Computed values

In_i near the a-HfO2/a-InGaZn4O7 interface, on the a-HfO2 side, 0.4 Å from interface 1, bonds to O: 4 at charge +3, 3 at charge +1; r2SCAN meta-GGA (remark: one site in one model; one charge is only metastable; includes a wider rearrangement of the stack; the defect moves or rebonds away from this site; not converged with the cell's size; its depth differs with its charge; the same calculation in HSE06 missed its lab check); transition level above valence band of amorphous InGaZn4O7 (+3/+2): 3.06 eV; transition level above valence band of amorphous InGaZn4O7 (+3/+1): 2.43 eV